DFT results

crystal  space group  case  theory  remark  result
Hf2 S4 Se2 Ta1  P3m1  Fe atom occupying a Ta lattice site (Fe$_{Ta}$), 1-in-4 replacement  HSE06  doubtful: it includes the strain energy of another functional's geometry  substitution energy 2.23 eV
Mg1 S2 Zn1  Pnma  (100) facet, thickness t = 9.4 Å  HSE06  -  electron affinity χ 2.98 eV
As1 N2 U2  P$\bar{3}$m1  neutral As vacancy (V$_{As}$), 30-atom supercell  LDA  -  density of states within about 0.4 eV of the Fermi energy 1.942 states/eV per atom; spin polarisation near the Fermi level 52.76 %; total magnetic moment per cell 18.01 μ_B; largest atomic spin magnetic moment 1.182 μ_B
Au1 Cs1 Te1  Pmma  (001) facet, thickness t = 7.3 Å  PBEsol+D3(BJ)  -  electron affinity χ 1.64 eV
Sc3 Se1  Cmcm  (001) facet, thickness t = 12.7 Å  PBEsol  -  surface energy γ 1.55 J/m^2
Ni2 O8 Sr1 V2  R$\bar{3}$  -  HSE06  -  computed largest energy gap near the Fermi level 4.059 eV; computed electronic gap between occupied and empty levels 4.059 eV; largest atomic spin magnetic moment 1.717 μ_B
Ca2Bi3  C2/m  -  PBEsol  -  elastic Debye temperature θ$_{D}$ 138.1 K
In1 Pt4  I4/m  -  PBEsol  without LO-TO splitting  highest phonon wavenumber at q = 0 (without LO–TO splitting) 170 1/cm